Simulation summary

According to rVV10+SOC, NiSn₂F₆ (space group P-3, #147) has an average electron effective mass of 2.71 m_0.
At the MVS level, Mg2HgZn2Se5 (space group R3m) shows an average electron effective mass of 0.19 m_0.
At the r2SCAN+rVV10 level, GaSnInF₆ (space group P3, #143) (remark: doubtful) shows an average electron effective mass of 0.66 m_0.
According to DFT (PBEsol), ZnHgMgSSe₂ (space group Cc, #9) has an average electron effective mass of 0.11 m_0.
At the DFT (PBEsol) level, Zn₄Cd₂S₅Se (space group R3m, #160) shows an average electron effective mass of 0.13 m_0.
At the SCAN level, PbSnSi₂O₈ (space group Cmmm, #65) shows an average electron effective mass of 0.24 m_0.
At the r2SCAN+rVV10 level, RbKTe (space group F-43m, #216) shows an average electron effective mass of 0.31 m_0.
According to r2SCAN meta-GGA, Sc3InO6 (space group P-3m1) has an average electron effective mass of 0.52 m_0.
At the DFT (PBEsol) level, ZrBa₆Se₂S₆ (space group Fm-3m, #225) shows an average electron effective mass of 0.55 m_0.
At the r2SCAN meta-GGA level, NbScSr₂O₆ (space group Fm-3m, #225) shows an average electron effective mass of 0.62 m_0.
According to mBJ, Pb2ZnS3 (space group Immm) has an average electron effective mass of 0.31 m_0.
At the DFT (PBEsol) level, ZrAg₂Cs₂S₃Se (space group P1, #1) (remark: doubtful) shows an average electron effective mass of 0.35 m_0.
At the r2SCAN meta-GGA level, In2CrN3 (space group C2/m) (remark: doubtful) shows an average electron effective mass of 0.38 m_0.
At the DFT (PBEsol) level, CsBiTe2 (space group R3m) shows an average electron effective mass of 0.14 m_0.
At the SG4 level, MgAu2GeS4 (space group I-4) (remark: doubtful: the gap is so narrow that the bands may be inverted) shows an average electron effective mass of 0.08 m_0.
At the PBEsol+D3 level, Bi₂Sr₃BaO (space group Immm, #71) shows an average electron effective mass of 0.17 m_0.